{"formula": "bare Cu(111)", "case": "reaction HfCl4 → HfCl3* + Cl* at a full inhibitor layer of 1,2,4-triazole (bound by triazole → C2H2N3* + ½ H2; 5.4 per nm²), less one molecule per cell,, 1.48 nm² cell", "xc": "r2SCAN+rVV10", "remark": "the inhibitors move aside, over an unknown barrier", "qB(reacting Cu, TS) from Bader charge analysis [e]": 0.13, "qB(reacting Hf, TS) from Bader charge analysis [e]": 2.49, "qB(reacting Cl, TS) from Bader charge analysis [e]": -0.63}